Computed values

Within PBEsol, an ultrathin sheet of GaSe is found to have an average in-plane Young's modulus of the sheet of 71.16 N/m.

Within PBE, CsGeIBr2 (P4/mmm) is found to have a mean atomic volume of 38.0 Å³ per atom.

Within PBE, Ni is found to have a N(E) within ~0.2 eV of EF of 1.696 states/eV per atom, an average Fermi velocity of 2.828 10⁵ m/s, a spin polarization near the Fermi level of -79.67 % and a maximum atom-resolved spin moment of 0.688 Bohr magnetons. Measurements on it find an ordered moment of 0.6 μB (fcc, for Ni, 0 K, neutron diffraction).

Co2NiSn2S2 (C2/m) (+1% uniaxial strain along [001]) was studied in PBEsol, where its cell parameter a equals 9.168 angstrom, its unit-cell parameter b equals 5.308 angstrom, its unit-cell edge length c equals 5.388 angstrom, its crystallographic density Dx equals 7.436 g/cm3, its mean nearest-neighbour distance equals 2.292 angstrom and its shortest S nearest-neighbour distance equals 2.147 angstrom.

YScTe2 (R-3m) was studied in SevenNet-0 (machine-learned potential), where its compression modulus equals 58 GPa.

Within PBE, Cs2TiWBr6 (P-3m1) is found to have a mean atomic volume of 32.5 Å³ per atom.

Within PBE, CsCl-type YRh (external pressure of 4 GPa) (remark: without LO-TO splitting) is found to have a top zone-centre optical mode of 148 cm⁻¹.

zinc-blende Si0.5Ge0.5 was studied in r2SCAN, where its compression modulus equals 85 GPa.